When Ag5 Ni1 (Cmmm) (+1.5% (001) biaxial strain, out-of-plane dimension fixed) is calculated with r2SCAN, the near-Fermi-level density of states (DOS, window half-width ≈ 0.2 eV) is 0.359 states/eV per atom, the strain energy is 5.064 meV/atom and the avg. in-plane stress (+ = tension) is 3.247 GPa.